DFT results

AlCuZr (Imma) was studied in v2-sregTM (remark: doubtful: a missing or small moment may come from starting with too little spin, or none), where its net moment equals 0.0 μB/atom.